First-principles data

formula  symmetry  case  theory  remark  result
WS + S⁺ + 2e⁻ channel in the electron ionization of gas-phase WS$_{2}$  -  -  CCSD(T)//ωB97X-D3(BJ)  not checked against measurements; a ground state's spin is unsure  E$_{th}$ (thermochemical, 0 K) 15.30 eV
second intermediate along the reaction coordinate for Si–O cleavage by HF$_{2}$⁻ in water (SiO$_{2}$ modeled as a Si(OH)$_{3}$-OSi(OH)$_{3}$ cluster)  -  3 further explicit waters, etchant at 1 mol/L, associative path; at this point: adduct  B3LYP-D4/C-PCM  -  distance between the central Si and the leaving O 1.932 angstrom; interatomic distance between Si and F in the new bond 1.690 angstrom; entering group–reaction centre–leaving group bond angle 179 degrees
dehydrated a-SiO$_{2}$ (strained, exposed Si sites, 1.4 free OH nm⁻²)  -  intact adsorbed SiMe3(NEt2), surface coverage 0.69 nm⁻²  r²SCAN on r²SCAN+rVV10 geometries  one small patch, and a learned potential made the glass; the surface is metastable, as it has a lower form  ΔE$_{vac}$ relative to the adsorbate-free surface -1.24 eV
Si dangling bond (backed by two Si and one O) with added F near the interface of SiO2 on Si(001) (model 3)  -  in the silicon, 0.8 Å away from interface 2  HSE06  one site in one model  spin-only total magnetic moment of the supercell, charge state 0 0.00 Bohr magnetons; nearest-neighbour distance of the F atom (F–Si), q = 0 1.595 angstrom; IAO partial charge on F (charge state 0) -0.54 e
amorphous Si$_{3}$N$_{4}$ with one added In atom  -  E$_{F}$ − E$_{VBM}$ = E$_{g}$/2  DD-PBE0 on r²SCAN geometries  not checked against measurements; a learned potential made the glass; the guest binds to a flaw of the glass in some cells  thermodynamically stable charge state 1 e
phosphosilicate glass with one P to eight Si (modelled as Si32P4O74)  -  reaction Si-O + H2O → Si-OH + H-O of one molecule with one Si-O bond, at one 1.6 Å bond picked as typical, with the attacked Si bonded to 4 O, and the leaving O to 2 Si at an angle of 161° to the bond  rev-vdW-DF2 on r²SCAN+rVV10 geometries  not checked against measurements; the glass is a bond-switching model  initial-state energy (molecule next to the bond) referenced to the free gas and the bare glass -0.31 eV
Cu cluster of 6 atoms on the Si(111) surface, each top Si site bearing a single CH$_{3}$  -  minimum-energy configuration found, non-reacted with the surface  r²SCAN+rVV10  this method missed its lab check  per-atom energy with the bulk metal as zero 1.88 eV; average binding energy per atom of the supported cluster, free-atom reference (positive = bound) 2.25 eV; E_4 + E_2 − E$_{N}$ (adsorbed clusters, N the total number of atoms) 2.70 eV; E_3 + E_3 − E$_{N}$ (adsorbed clusters, N the total number of atoms) 3.58 eV
c-boron phosphide  -  Ta$_{\mathrm{B}}$ center, charge state 0, 2 unpaired spins  HSE06 (partly with r²SCAN force constants) + T-matrix and Boltzmann transport  the same calculation in r2SCAN missed its lab check; leaves out scattering by the defect's spin or reorientation; rough, as it's largely extrapolated to long waves; from a small supercell, whose images affect the defect strongly  κ$_{L}$ at 300 K with 1 × 10²¹ defects/cm³ 26.3 W/(m K)
bare ($\bar{1}$11) surface of monoclinic ZrO$_{2}$  -  surface Zr atom (bonded to 6 O, and to O of the adsorbate; 1.1 Å below the adsorbate-free surface's top heavy atom; one of 2 alike) beside the adsorbed product of the step MoO2Cl2 → MoO2Cl* + Cl*, surface coverage 0.75 nm⁻²  r²SCAN+rVV10  the product may have lower forms  length of the shortest zirconium–oxygen bond 2.05 angstrom; largest bond length d(Zr–O) 2.23 angstrom; bond length between surface Zr and adsorbate O 2.31 angstrom
CoCp2 adsorbed on bare Cu(111)  -  molecular adsorption, coverage 1.14 nm⁻²  rev-vdW-DF2  the same calculation in r2SCAN+rVV10 missed its lab check  adsorption energy E$_{ads}$ (negative = exothermic) -1.06 eV
H interstitial in low-density amorphous InGaZnO$_{4}$ (4.75 g/cm³)  -  168-atom supercell, sample 1  HISS + transition-state theory with r²SCAN prefactors  a learned potential made the glass; the activation energy is too high, to judge by measurements  activation energy of the defect's diffusivity at charge +1, 100 to 400 °C 1.06 eV; log₁₀(D₀ / cm² s⁻¹) for charge state +1, 100–400 °C -2.1
Ir(111), with a quarter layer of O in fcc hollows (2×2)  -  Si atom (bonded to 2 N and 2 C) of intact adsorbed SiMe2(NMe2)2, coverage 0.98 per nm²  r²SCAN on r²SCAN+rVV10 geometries  -  atoms-in-molecules (AIM) charge on Si in the ground state 2.93 e
the reaction SiH3SiH2* → SiH3* + SiH2* on Si-terminated PtSi(011) (axes b < a < c)  -  -  optB88-vdW//rev-vdW-DF2  the same calculation in rev-vdW-DF2 missed its lab check  intrinsic activation energy of the surface step, from the adsorbed reactant 0.82 eV
reaction 2 WOF4(g) + 3 SiHCl3(g) + 3 H2(g) → W(s) + WO2F2(g) + 3 SiF2(g) + 9 HCl(g)  -  -  r²SCAN+rVV10//rev-vdW-DF2  this method missed its lab check, putting depositions too far uphill  ΔE$_{rxn}$ (electronic) 8.66 eV; reaction free energy at 200 °C with each gas at 1 bar 4.71 eV; reaction free energy at 300 °C with each gas at 1 bar 3.93 eV; reaction free energy at 400 °C with each gas at 1 bar 3.15 eV
Mo  Im-3m  free-standing 0.89 nm thick (110) film, 4 atomic layers, 300 K, current along [1-1-1]  PBEsol on rescaled r²SCAN geometries  not checked against measurements  ballistic Landauer conductance per unit width at μ − E$_{F}$ = -0.2 eV 18.2 G₀/nm; ballistic Landauer conductance per unit width at μ − E$_{F}$ = -0.1 eV 18.8 G₀/nm; ballistic Landauer conductance per unit width at μ − E$_{F}$ = +0.1 eV 20.6 G₀/nm; ballistic Landauer conductance per unit width at μ − E$_{F}$ = +0.2 eV 21.6 G₀/nm
gas-phase reaction Al(CH3CH(CH2)CH3)2(MeCp) → Al(CH3CH(CH2)CH3)2 + MeCp  -  -  PBE0-D3(BJ)  not checked against measurements  enthalpy of reaction at 298 K 322.4 kJ/mol; reaction entropy at 298 K and 1 bar 201 J/(mol K)
Te + Pt system (two neutral atoms in free space)  -  lowest state found, repulsive part of V(R), classical collision of moving Pt with stationary Te, lab-frame projectile energy  scalar-relativistic r²SCAN  not checked against measurements  elastic stopping cross section at 253 eV 687 eV Å²; elastic stopping cross section at 759 eV 1380 eV Å²; elastic stopping cross section at 2529 eV 2680 eV Å²; elastic stopping cross section at 7587 eV 4530 eV Å²
CH3Br adsorbed on Si-terminated Mo3Si(110)  -  -  RPBE//rev-vdW-DF2  the same calculation in rev-vdW-DF2 missed its lab check  E$_{ads}$ (negative if bound) -0.01 eV; E$_{f}$ [CH$_{4}$(g)/HBr(g)/H$_{2}$(g) reference] 0.83 eV
amorphous In-Ga oxide (In:Ga = 1:1)  -  O atom (bonded to 3 In and 1 Ga; 2.71 Å from the defect) at interstitial H (charge -1; as H on metal; nearest metals In at 1.9 Å, In at 2.3 Å, In at 2.7 Å, In at 3.2 Å and Ga at 3.4 Å)  r2SCAN  such values missed their lab check; a learned potential made the glass; usually not the lowest form at this charge  ¹⁷O quadrupole coupling constant (C_Q) -2.20 MHz; η$_{Q}$ 0.09
aqueous-phase transformation of octahedral [AlCl2(OH)(H2O)3] into trigonal bipyramidal [AlCl2(OH)(H2O)2] (both singlets)  -  H₂O(l) used to balance the equation  r²SCAN-D4/SMD//B3LYP-D4 with no outer waters  not checked against measurements  Gibbs energy change under standard-state conditions at 25 °C -3.3 kJ/mol
amorphous indium gallium zinc oxide with an atomic ratio of In:Ga:Zn = 1:4:1  -  Ga atom (bonded to 6 O; 3.43 Å from the defect) at interstitial H (charge -1; as a hydroxyl; nearest metals Ga at 2.4 Å, In at 2.4 Å, Ga at 2.6 Å, Ga at 2.7 Å and Ga at 3.3 Å)  HSE06 on r²SCAN geometries  such values missed their lab check; a learned potential made the glass; metals trap two of the electrons, and in HSE06 such forms are almost never as stable as charge +1; includes a lasting rearrangement of the glass  ⁷¹Ga quadrupolar coupling constant C_Q 14.5 MHz
the reaction Ni(CH2CHCH2)2(g) + 2 SiH2I2(g) → NiSi2(s) + 3 C2H2(g) + 4 H2(g) + 2 I2(g)  -  -  RPBE//rev-vdW-DF2  this method missed its lab check, putting depositions too far uphill  ΔE$_{rxn}$ (electronic) 7.49 eV; reaction free energy at 200 °C with each gas at 1 bar 3.16 eV; reaction free energy at 300 °C with each gas at 1 bar 2.40 eV; reaction free energy at 400 °C with each gas at 1 bar 1.63 eV
ruthenium aluminide (RuAl)  No. 221  freestanding (100) thin film (t = 1.04 nm), ordered array of 5.6 fluorine adatoms per nm² on the upper face of 7 atomic layers ending in aluminum on both sides  r2SCAN  -  vertical distance of fluorine above the slab's uppermost atom 1.68 angstrom; shortest F–Al adsorbate–substrate distance 1.68 angstrom
surface-bound CN on the (10$\bar{1}$5) facet of ruthenium  -  periodic surface cell of 1.35 square nanometres  RPBE//rev-vdW-DF2  the surface itself rearranges  adlayer energy of formation normalized per adsorbate, 11.8 adsorbates per nm², reference gases CH$_{4}$, NH$_{3}$ and H$_{2}$ 2.86 eV; adlayer energy of formation normalized per adsorbate, 14.8 adsorbates per nm², reference gases CH$_{4}$, NH$_{3}$ and H$_{2}$ 3.22 eV; adlayer energy of formation normalized per adsorbate, 15.5 adsorbates per nm², reference gases CH$_{4}$, NH$_{3}$ and H$_{2}$ 3.26 eV
aqueous-phase Si–N bond scission by F⁻/NH$_{4}$⁺ in the SiN_x model cluster Si(OH)$_{3}$-NHSiH$_{3}$  -  3 extra explicit H2O, [preassociated etchant] = 1 M, associative mechanism  ωB97M-V/C-PCM//B3LYP-D4  this method missed its lab check; the change with temperature is unreliable; ωB97M-V's Si-N barriers are far below those from measured etch rates  base-10 logarithm of the per-bond Eyring rate in s⁻¹ at 80 °C and a pre-associated etchant concentration of 1 mol L⁻¹ 5.3
dissociative electron capture by gaseous LaOF to give LaF + O⁻  -  -  CCSD(T)//ωB97X-D3(BJ)  not checked against measurements  E$_{th}$ (thermochemical, 0 K) 5.95 eV
O$_{2}$* decomposition into 2 O* over O-covered, Si-terminated tetragonal MoSi$_{2}$(112) (7.3 O/nm² before reaction)  -  periodic surface cell of 1.24 square nanometres  r²SCAN+rVV10//rev-vdW-DF2  the same calculation in rev-vdW-DF2 missed its lab check on clean surfaces' barriers; the layer has a lower arrangement that the search missed; the surface itself rearranges; counts from the reactant's rearranged layer; the top may be too high, as its layer is in a higher form than the reactant's; may include a further rebuilding of the surface; any barrier to entering the layer is left out  energy of the activated complex relative to the reactant in the gas phase -3.12 eV
Si3Ge (P-4m2) with P on 12.5% of the Ge sites (1.5×10²¹ cm⁻³)  -  ordered alloy, periodic array of neutral dopants, at the undoped r2SCAN lattice, no spin-orbit coupling  r2SCAN  the same calculation in HSE06 missed its lab check  calculated ΔE$_{g}$ (undoped host, same electron density, jellium background) -0.006 eV
the aqueous cleavage of the Si-N bond of Si(NHSiH3)(NH2)2-NHSiH3 (a cluster model of silicon nitride) by H3PO4  -  3 further explicit waters, etchant at 1 mol/L, associative path  PBE0-D3(BJ)/SMD//B3LYP-D4  this method missed its lab check; probably overstates the barrier, as another protonated group would leave first; ωB97M-V's Si-N barriers are far below those from measured etch rates  ΔG‡ at 25 °C (maximum rise in G from the reactants or any prior on- or off-path minimum) 43.5 kJ/mol; log10(k$_{Eyring}$/s⁻¹) per bond at 25 °C with 1 mol/L etchant 5.2
gas-phase dissociation ZrCl4(PMe3) → ZrCl4 + PMe3  -  -  B2GP-PLYP-D3(BJ)//ωB97X-D3(BJ)  not checked against measurements  energy required to break the bond at T = 0 K 1.18 eV
nickel monoaluminide (NiAl)  No. 221  [1$\bar{1}$1] step on the (110) surface, unreconstructed, monatomic step, from vicinal (3 2 $\bar{1}$), terrace width 5.8 Å  LDA on rescaled PBEsol geometries  such dipoles came out smaller than the few measured ones  dipole moment per step-edge period μ$_{step}$ (positive for a work function decrease) 0.167 D
gas-phase reaction Si(CH3)2(N(CH3)2)2 + Si(NH2)4 → Si(CH3)2(NH2)(N(CH3)2) + Si(NH2)3(N(CH3)2)  -  second reactant: a molecular model of an amino group; surface modeled: silicon nitride  PBE0-D3(BJ) on a saddle from the learned potential OrbMol-v2  not checked against measurements; DFT didn't confirm this saddle  zero-point-exclusive TS energy relative to the reactants at infinite separation (S = 0 path, elementary step 2 of 2) 93.6 kJ/mol